Crystal & Space group & Method & Result \\
\hline
CaMgVO4F & C2/c & r2SCAN & energy of formation -3.21 eV/atom \\
Sc3NiIr2 & P4/mmm & r2SCAN & permittivity at 633 nm (ε1) -5.4; permittivity at 633 nm (ε2) 11 \\
Ca3Ni6Zn2 & Im-3m & r2SCAN & states at the Fermi level 0.72 per eV per atom \\
Ca6MoO8 & I4/mmm & r²SCAN+U & electrons per atom (filled shells, Mo 4d) 3.8; band centre from the valence band top (filled shells, Mo 4d) -3.60 eV; electrons per atom (filled shells, O 2p) 5.3; band centre from the valence band top (filled shells, O 2p) -3.01 eV \\
C11H10CdN2O5 & P-1 & r²SCAN+rVV10 & nearest neighbours (N–Cd) 2.22 Å \\
CuSc6S5 & C2/m & r2SCAN & electrons per atom (filled shells, Cu 3d) 9.6; band centre from the Fermi level (filled shells, Cu 3d) -3.60 eV; electrons per atom (filled shells, Sc 3d) 2.0; band centre from the Fermi level (filled shells, Sc 3d) -3.03 eV; electrons per atom (filled shells, S 3p) 4.8; band centre from the Fermi level (filled shells, S 3p) -5.35 eV \\
CoZnSn & Cmcm & r2SCAN & mean Bader basin volume (Co) 13.5 Å³; mean Bader basin volume (Zn) 12.7 Å³; mean Bader basin volume (Sn) 19.8 Å³ \\
PrNiGa2 & Cmmm & r2SCAN & interband ε2 (0.5 eV) 39; interband ε2 (0.75 eV) 30; interband ε2 (1 eV) 26; interband ε2 (1.25 eV) 22; interband ε2 (1.5 eV) 19; interband ε2 (2 eV) 12 \\